We ran r²SCAN on the complex formed by H in an interstitial position and a C substitutional on B in zinc-blende boron nitride (charge -2, C1 but nearly Cs symmetry, local vibrational mode: the highest of 3, mainly a stretch of C-H) (remark: the neighbours' giving way would lower it by roughly 1%) and found that its anharmonic fundamental wavenumber without mode coupling is 3362 1/cm, its anharmonic v = 0 → 2 transition wavenumber is 6561 1/cm, its anharmonic v = 0 → 1 transition wavenumber on deuteration (H → D) is 2494 1/cm, its frequency ratio r = ω_H/ωD including anharmonicity is 1.348 and its relative anharmonic shift from the harmonic wavenumber is -4.4 %.